First-principles data

compound; symmetry; system; method; remark; result; observed
ordered Na1.75Li0.25O; P-43m; -; PBEsol; doubtful; hole effective mass m_h* harmonically averaged over directions 1.393 m_0; -
B1 PbTe; -; -; PBEsol; -; "hole effective mass m_h* harmonically averaged over directions 0.093 m_0; Voigt–Reuss–Hill shear modulus 27.32 GPa; isotropic Young's modulus in the Voigt–Reuss–Hill (VRH) scheme 68.22 GPa; C11 126.2 GPa; C12 4.71 GPa; C44 14.93 GPa"; hole mass 0.14 m_e (halite, density-of-states), shear modulus 21.1 GPa (rock salt, ultrasonic sound velocity), Young's modulus 58 GPa, C11 107.2 GPa (altaite, 298 K), C12 7.64 GPa (altaite, 298 K), C44 13.43 GPa (altaite, 298 K)
Al3PSb2; I-4m2; -; PBEsol; -; hole effective mass m_h* harmonically averaged over directions 0.209 m_0; -
cubic BAs; F-43m; -; r²SCAN; -; hole effective mass m_h* harmonically averaged over directions 0.219 m_0; -
AlBPSb; P3m1; -; r²SCAN; -; "hole effective mass m_h* harmonically averaged over directions 0.265 m_0; Voigt–Reuss–Hill shear modulus 64.10 GPa; isotropic Young's modulus in the Voigt–Reuss–Hill (VRH) scheme 156.2 GPa; C11 190.7 GPa; C12 48.27 GPa"; -
zinc blende BP; F-43m; -; WC; -; hole effective mass m_h* harmonically averaged over directions 0.282 m_0; -
rhombohedral FLaO; R-3m; -; LDA; -; hole effective mass m_h* harmonically averaged over directions 2.148 m_0; -
löllingite (As2Fe); -; +1.5% [100] uniaxial strain; r²SCAN; doubtful; hole effective mass m_h* harmonically averaged over directions 0.689 m_0; -
BaMg2Sb2; P-3m1; P = 1.5 GPa; LDA (VWN); -; hole effective mass m_h* harmonically averaged over directions 0.225 m_0; -
rock-salt BaS; Fm-3m; -; PBEsol; -; "hole effective mass m_h* harmonically averaged over directions 0.547 m_0; Voigt–Reuss–Hill shear modulus 26.08 GPa; isotropic Young's modulus in the Voigt–Reuss–Hill (VRH) scheme 65.94 GPa; C11 104.8 GPa; C12 17.61 GPa"; -
BiLiSe2; R-3m; -; LDA; -; hole effective mass m_h* harmonically averaged over directions 0.596 m_0; -
antifluorite Rb2S; Fm-3m; +2.25% strain along the [001] axis, no transverse cell relaxation; PBE; doubtful; hole effective mass m_h* harmonically averaged over directions 2.740 m_0; -